Compound & Space group & Method & Remark & Energy of mixing from Hf2BN and Sn2BN in the Cmcm structure [meV/atom] \\
\hline
B4 Hf5 N4 Sn3 & No. 8 & r2SCAN meta-GGA & doubtful: it includes the strain energy of another functional's geometry & -48.58 \\